Computed values

r2SCAN+rVV10 predicts that TaCl4 (C2/m) has a density of states effective mass for electrons of 2.9 m_e, an electron effective density of states (Nc) at 300 K of 1.2e+20 cm⁻³, a ΔE to next CB of 0.44 eV, a mdh* of 30 m_e, an effective density of states in the valence band at 300 K of 4.1e+21 cm⁻³ and an energy separation ΔE to the next valence band of 1.19 eV.

r2SCAN predicts that BaY2ZnO5 (Pnma) has a density of states effective mass for electrons of 1.3 m_e, an electron effective density of states (Nc) at 300 K of 3.6e+19 cm⁻³, a ΔE to next CB of 0.00 eV, a hole mass of 1.1 m_e, a mdh* of 1.8 m_e and an effective density of states in the valence band at 300 K of 6e+19 cm⁻³.

r2SCAN+U gives Al2FeO6Sn (P1) a density of states effective mass for electrons of 0.39 m_e, an electron effective density of states (Nc) at 300 K of 6.1e+18 cm⁻³, an energy separation to the next conduction band of the same spin of 1.42 eV, a hole mass of 41 m_e, a mdh* of 23 m_e and an effective density of states in the valence band at 300 K of 2.8e+21 cm⁻³.

r2SCAN+rVV10 predicts that AuCl2Cs3 (Immm) has a density of states effective mass for electrons of 2.9 m_e, an electron effective density of states (Nc) at 300 K of 1.2e+20 cm⁻³, a ΔE to next CB of 0.16 eV, a hole mass of 1.3 m_e, a mdh* of 3.3 m_e and an effective density of states in the valence band at 300 K of 1.5e+20 cm⁻³.

r2SCAN+U predicts that LiCo2F6 (P42nm) has a density of states effective mass for electrons of 22 m_e, an electron effective density of states (Nc) at 300 K of 2.7e+21 cm⁻³, an energy separation to the next conduction band of the same spin of 0.21 eV, a hole mass of 25 m_e, a mdh* of 15 m_e and an effective density of states in the valence band at 300 K of 1.4e+21 cm⁻³.

r2SCAN+rVV10 predicts that Br4HgLi2 (I-4) has a density of states effective mass for electrons of 0.48 m_e, an electron effective density of states (Nc) at 300 K of 8.4e+18 cm⁻³, a ΔE to next CB of 2.95 eV, a hole mass of 1.7 m_e, a mdh* of 3.7 m_e and an effective density of states in the valence band at 300 K of 1.8e+20 cm⁻³.

r2SCAN gives Ba2K3O6Ru (C2/m) a density of states effective mass for electrons of 14 m_e, an electron effective density of states (Nc) at 300 K of 1.4e+21 cm⁻³, an energy separation to the next conduction band of the same spin of 0.00 eV, a hole mass of 7.1 m_e, a mdh* of 10 m_e and an effective density of states in the valence band at 300 K of 8e+20 cm⁻³.

r2SCAN+rVV10 predicts that C9H9N3O2S2 (P-1) has a density of states effective mass for electrons of 2.7 m_e, an electron effective density of states (Nc) at 300 K of 1.1e+20 cm⁻³, a ΔE to next CB of 0.24 eV, a hole mass of 5.1 m_e, a mdh* of 4.8 m_e and an effective density of states in the valence band at 300 K of 2.7e+20 cm⁻³.

r2SCAN predicts that Ra2Mg(BO3)2 (R-3m) has a density of states effective mass for electrons of 0.39 m_e, an electron effective density of states (Nc) at 300 K of 6.2e+18 cm⁻³, a ΔE to next CB of 0.69 eV, a hole mass of 2.7 m_e, a mdh* of 2.9 m_e and an effective density of states in the valence band at 300 K of 1.2e+20 cm⁻³.

r2SCAN+U gives FLi2MnO2 (P-1) a density of states effective mass for electrons of 6.2 m_e, an electron effective density of states (Nc) at 300 K of 3.8e+20 cm⁻³, an energy separation to the next conduction band of the same spin of 0.04 eV, a hole mass of 4.8 m_e, a mdh* of 6.7 m_e and an effective density of states in the valence band at 300 K of 4.4e+20 cm⁻³.

r2SCAN+rVV10 predicts that MoO8V2 (Cmm2) has a density of states effective mass for electrons of 1.7 m_e, an electron effective density of states (Nc) at 300 K of 5.6e+19 cm⁻³, a ΔE to next CB of 1.16 eV, a hole mass of 2.1 m_e, a mdh* of 4.7 m_e and an effective density of states in the valence band at 300 K of 2.6e+20 cm⁻³.

r2SCAN gives FrIF6 (R-3) a density of states effective mass for electrons of 6.5 m_e, an electron effective density of states (Nc) at 300 K of 4.1e+20 cm⁻³, a ΔE to next CB of 0.10 eV, a hole mass of 12 m_e, a mdh* of 17 m_e and an effective density of states in the valence band at 300 K of 1.8e+21 cm⁻³.

r2SCAN+rVV10 predicts that Br6CaRb4 (R-3c) has a density of states effective mass for electrons of 0.38 m_e, an electron effective density of states (Nc) at 300 K of 5.8e+18 cm⁻³, a ΔE to next CB of 1.02 eV, a hole mass of 13 m_e, a mdh* of 18 m_e and an effective density of states in the valence band at 300 K of 2e+21 cm⁻³.

r2SCAN+rVV10 predicts that beta-Br3Sb has a density of states effective mass for electrons of 3.0 m_e, an electron effective density of states (Nc) at 300 K of 1.3e+20 cm⁻³, a ΔE to next CB of 0.00 eV, a hole mass of 1.8 m_e, a mdh* of 3.4 m_e and an effective density of states in the valence band at 300 K of 1.6e+20 cm⁻³.

r2SCAN predicts that O7Pb2Rb2Si2 (P-3m1) has a density of states effective mass for electrons of 1.0 m_e, an electron effective density of states (Nc) at 300 K of 2.5e+19 cm⁻³, a ΔE to next CB of 1.92 eV, a hole mass of 4.0 m_e, a mdh* of 13 m_e and an effective density of states in the valence band at 300 K of 1.2e+21 cm⁻³.

r2SCAN+U gives MnO9S3 (Cc) a density of states effective mass for electrons of 12 m_e, an electron effective density of states (Nc) at 300 K of 1e+21 cm⁻³, an energy separation to the next conduction band of the same spin of 0.03 eV, a hole mass of 42 m_e, a mdh* of 16 m_e and an effective density of states in the valence band at 300 K of 1.6e+21 cm⁻³.